DFT results

- Ga2AlSb3 (Imm2): DFT-PBEsol lattice parameter along the a axis 4.342 Å, b-axis lattice constant 13.01 Å, lattice parameter c 6.122 Å, density 5.106 g cm⁻³, average nearest-neighbor distance ⟨dNN⟩ 2.650 Å, smallest interatomic separation 2.646 Å
- Hg2 Mg4 Se3 Te3 (P3m1), neutral Mg-on-Hg antisite defect (Mg_Hg) (next to 4 Te), pure-element reservoirs, 48-atom supercell: PBE+D3(BJ) (remark: doubtful: it includes the strain energy of another functional's geometry) E_f -1.50 eV
- ordered CsCd₀.₅Hg₀.₅Br₃ (P3̄m1): PET-MAD-S 1.6 (machine-learned potential) cell volume per atom 35.5 Å³ per atom
- Cl3 V1, Mg-on-vanadium substitution (Mg_V) in a sheet, Mg doping level: 25%: DFT-PBEsol distance between the outermost atomic planes 2.771 Å, avg. dopant–NN distance (6 neighbors) 2.471 Å, change in the in-plane area per atom 5.885 %